Calculated properties

| compound | space group | method | refractive index at 589 nm for light polarized at 16° to a | refractive index for 589 nm light polarised parallel to the b-axis | n (λ = 589 nm, E at 35° to c) |
|---|---|---|---|---|---|
| SrAuF₆ | C2/m, monoclinic | r2SCAN shifted to the HSE06 gap | 1.78 | 1.94 | 2.39 |